{"formula": "UCr6P4", "sg": "P-6m2, #187", "case": "point defect Cr_P× (9-fold site), 33-atom supercell", "xc": "DFT-PBEsol", "DOS near EF (about ±0.4 eV) [states/eV per atom]": 1.130}
{"formula": "Zr2NbPt9", "sg": "P4/mmm, #123", "case": "point defect Fe_Pt (site 2 of 4), site fraction 1/18", "xc": "r2SCAN+rVV10", "remark": "doubtful: the average over energy may be far from the value at the Fermi level itself, and can even change the other way", "DOS near EF (about ±0.4 eV) [states/eV per atom]": 0.405}
{"formula": "CrFe2GaC", "sg": "P4/mmm, #123", "xc": "DFT-HSE06", "DOS near EF (about ±0.4 eV) [states/eV per atom]": 0.351, "electron spin polarization in an energy window around EF [%]": -18.83, "highest spin magnetic moment among all atomic sites [μB]": 2.547}
{"formula": "Hf4GaAlN2", "sg": "P-6m2, #187", "xc": "DFT-PBEsol", "DOS near EF (about ±0.4 eV) [states/eV per atom]": 0.321}
{"formula": "CuAl7", "sg": "Fm-3m", "case": "Ag substituting for Cu, 25% Ag", "xc": "DFT-r2SCAN", "remark": "doubtful: the k-mesh, or the interpolation on it, may be too coarse", "DOS near EF (about ±0.4 eV) [states/eV per atom]": 0.328}
{"formula": "Pt2BiSe3", "sg": "R-3m, #166", "case": "point defect Va_Bi×, 48-atom supercell", "xc": "r2SCAN+D3(BJ)", "DOS near EF (about ±0.4 eV) [states/eV per atom]": 0.383}
{"formula": "Sc2Pt2Ga", "sg": "Immm", "case": "Ge substituting for Ga, 1 in 6", "xc": "DFT-HSE06", "DOS near EF (about ±0.4 eV) [states/eV per atom]": 0.442}
{"formula": "AuCu3", "sg": "I4/mmm", "case": "neutral Cu vacancy (site 1 of 2), 32-atom cell", "xc": "HSE12s", "DOS near EF (about ±0.4 eV) [states/eV per atom]": 0.232}
{"formula": "La2RuSi", "sg": "R3m", "case": "neutral Ru vacancy, 28-atom cell", "xc": "rev-vdW-DF2", "remark": "doubtful: the average over energy may be far from the value at the Fermi level itself, and can even change the other way", "DOS near EF (about ±0.4 eV) [states/eV per atom]": 1.057}
{"formula": "Zr2Ir2CoNiAl2", "sg": "P-4m2, #115", "xc": "WC", "DOS near EF (about ±0.4 eV) [states/eV per atom]": 0.553, "electron spin polarization in an energy window around EF [%]": 14.19, "highest spin magnetic moment among all atomic sites [μB]": 1.028}
{"formula": "Y4Ag", "sg": "I4/m, #87", "case": "point defect Y_i×, 25-atom supercell", "xc": "MS0", "DOS near EF (about ±0.4 eV) [states/eV per atom]": 1.245}
{"formula": "PtTiNb2S8", "sg": "P3m1, #156", "case": "point defect Zr_Nb (site 2 of 2), site fraction 1/8", "xc": "HSE06+D3(BJ)", "DOS near EF (about ±0.4 eV) [states/eV per atom]": 0.246}
{"formula": "Ti3Pt4Si4", "sg": "C2/m, #12", "xc": "rMS-RPBEl", "DOS near EF (about ±0.4 eV) [states/eV per atom]": 0.477}
{"formula": "AmSb (americium antimonide)", "sg": "R-3m, #166", "xc": "PBEsol+SOC", "DOS near EF (about ±0.4 eV) [states/eV per atom]": 1.986, "highest spin magnetic moment among all atomic sites [μB]": 5.951, "maximum absolute local orbital moment [μB]": 1.081}
{"formula": "ZrTiTe4", "sg": "P2/m", "case": "Na substituting for Ti, 1 in 4", "xc": "r2SCAN+SOC", "DOS near EF (about ±0.4 eV) [states/eV per atom]": 0.370}
{"formula": "AgMnSe2", "sg": "P-3m1, #164", "case": "point defect Mn_Ag×, 36-atom supercell", "xc": "DFT-r2SCAN", "DOS near EF (about ±0.4 eV) [states/eV per atom]": 0.364, "electron spin polarization in an energy window around EF [%]": 94.56, "cell spin magnetic moment [μB]": 42, "highest spin magnetic moment among all atomic sites [μB]": 4.564}